Simulation summary

* NH2 added to a Si dangling bond backed by two N and one O, near the interface between Si4O5N2 and the (001) face of Si, within non-crystalline Si4O5N2, 4.1 Å from interface no. 1: r2SCAN meta-GGA (remark: one site in one model; the site was built around H, so may be tight; a lower structure may be missing; the passivant also bonds to other atoms; not checked against measurements) E_bind (>0 = bound) relative to free NH2•, charge 0 before and after 2.78 eV, energy released on binding a free NH2 radical, EF at the VBM of Si 2.78 eV, binding energy (positive if bound) relative to a free NH2 radical, Fermi level at mid-gap of Si 2.78 eV, binding energy relative to an isolated NH2 radical (positive if bound), EF at the Si conduction-band minimum 2.78 eV
* amorphous oxide with a metal composition of In:Ga:Zn = 5:1:6, In atom (bonded to 5 O; 3.54 Å from the defect) at two interstitial H from a split H2 (charge 0; as one H on metal and a hydroxyl; the metals nearest to either H are Zn at 1.7 Å, Zn at 1.8 Å, In at 2.7 Å, Zn at 2.7 Å and Zn at 2.7 Å): LAK on r2SCAN geometries (remark: such values missed their lab check, which had only other elements; a learned potential made the glass) C_Q (e²qQ/h) of ¹¹⁵In 181 MHz
* amorphous oxide with a metal composition of In:Ga:Zn = 10:1:1, In atom (bonded to 4 O; to 5 O without the defect; 3.96 Å from the defect) at interstitial H (charge +1; as a hydroxyl; nearest metals In at 2.6 Å, In at 2.6 Å, Zn at 2.7 Å, In at 2.8 Å and In at 3.3 Å): HSE06 on r2SCAN geometries (remark: such values missed their lab check, which had only other elements; a learned potential made the glass) C_Q (e²qQ/h) of ¹¹⁵In -319 MHz
* α-cristobalite SiO2(101) with a single-silanol density of 4.9 nm⁻², reaction O-Nb(OEt)4* + H2O → O-Nb(OH)(OEt)3* + EtOH (co-reactant's ligand exchange; following O-H* + Nb(OEt)5 → O-Nb(OEt)4* + EtOH; the grafted Nb is bonded to one O and one OH of the surface), calculated in a cell of 1.63 square nanometers: RPBE//r2SCAN+rVV10 (remark: not checked against measurements) adsorption energy prior to reaction (negative values indicate binding) -0.33 eV, reaction energy from separated reactants to separated products -0.07 eV, ΔE from infinitely separated reactants to infinitely separated products for the best of the sites tested -0.27 eV, E(adsorbed products before desorption) − E(separated reactants) -0.44 eV, ΔE for desorption of the volatile product 0.37 eV
* the aqueous equilibrium [Ca(NH2OH)(H2O)7]²⁺ ⇌ [Ca(NH2OH)(OH)(H2O)6]⁺ + H⁺, ligand, in any protonation state: hydroxylamine: r2SCAN-D4/SMD//B3LYP-D4 with 12 explicit outer waters (remark: the same calculation in ωB97M-V/SMD missed its lab check; the method's mean absolute error on like measurements is 2.6 log units) acid dissociation constant (pKa) at 25 °C 9.3
* orthorhombic iridium monosilicide (IrSi) (Pnma), Cr_Ir defect, element-rich limits at μi = μi(pure element) or where a vacancy formation energy reaches zero, other compounds neglected: r2SCAN meta-GGA (remark: not checked against measurements) defect formation energy of dissolved Cr, Ir-rich chemical potentials, bulk Cr reference 0.97 eV, defect formation energy of dissolved Cr, Si-rich chemical potentials, bulk Cr reference -0.49 eV
* hydroxylated wurtzite ZnO(10-10) (OH_t 3.0 nm⁻², OH_br 3.0 nm⁻², H2O 3.0 nm⁻²), surface O atom (bonded to Zn, and to Si of the adsorbate; accepting an H bond from O; 0.1 Å below the adsorbate-free surface's top heavy atom) beside the adsorbed product of the step O-H* + SiH(NMe2)3 → O-SiH(NMe2)2* + HNMe2, adsorption density 0.75 nm⁻²: r2SCAN ΔSCF on r2SCAN+rVV10 geometries (remark: its lab check passed, but had no case like this; the product may have lower forms) O 1s BE (vs. E_vac of the adsorbate-free surface, one-point calibration to experiment) 535.16 eV, XPS chemical shift of O 1s from the substrate component 0.21 eV, initial-state term of ΔEB(O 1s) relative to the substrate line -0.66 eV, final-state contribution to the O 1s core-level shift relative to the substrate peak 0.87 eV
* C (Fd-3m), N on C's site next to S on C's site, charge +2, spin 1/2, about C3v symmetry, nucleus: C with 1 N at 1.49 Å and 3 C at 1.52 to 1.56 Å, 1.49 Å from the atom with the most spin, mean of 3 alike: HSE06 hybrid DFT ¹³C Fermi contact term a -6.50 MHz, b(¹³C) (where A∥ = a + 2b) 1.04 MHz, local spin population from Voronoi analysis -0.006 electrons, s-orbital spin population in the atom's PAW sphere -0.001 electrons, p-orbital spin population in the atom's PAW sphere -0.010 electrons
* Ru(0001) with 0.25 ML of O in hcp hollows, (2×2), band of the symmetric C-H stretch of CH3 bonded to C (one mode per cell) at the reacting site after the step Pt(MeCp)Me3 → Pt(MeCp)Me2* + Me*, cell covering 1.0 square nanometres: DFT (PBEsol) (remark: not checked against measurements; the product may have lower forms) IR intensity per cell with the field normal to the surface 6.5 km/mol
* bare Si0.5Ge0.5(100) in the p(2×2) buckled-dimer reconstruction, In atom (in CH3In; bonded to C, and to Si and Ge of the surface) of reacted InMe3 (split into CH3In (on Ge and Si), CH3 (on Ge) and CH3 (on Si)), adsorption density 0.82 nm⁻²: HSE06 ΔSCF on r2SCAN+rVV10 geometries (remark: its lab check passed, but had no case like this; one random arrangement of the alloy; its calibration, in a metal, may not carry over; other products may be lower) In 3d5/2 BE (vs. E_vac of the adsorbate-free surface, one-point calibration to experiment) 449.36 eV
* the reaction SiHCl3* → SiCl3* + H* on Si-terminated MnP-type RhSi(011) (axes b < a < c) precovered with 20.2 Rh per nm², 1.58 nm² cell: RPBE//rev-vdW-DF2 (remark: an adsorbed state may be short-lived; it may split as it lands; the path may rise further; only an estimate, as no saddle converged; further bonds break past the saddle; the reactant is unbound in this method, so this means little) forward barrier Ea,fwd, referenced to the adsorbed reactant 0.27 eV
* bare NiSi(010), in the setting Pnma, whose b is the shortest axis, C atom (bonded to H and 2 C, and to Ni of the surface) of intact adsorbed pyrrole, coverage 0.89 per nm²: r2SCAN+rVV10 (remark: the thin slab distorts; the surface is metastable, as it has a lower form) C–H bond length 1.08 angstrom, lower end of the C–C bond-length range 1.38 angstrom, largest bond length d(C–C) 1.50 angstrom, bond length between adsorbate C and surface Ni 2.17 angstrom, Δz above the uppermost heavy atom of the adsorbate-free surface 2.0 angstrom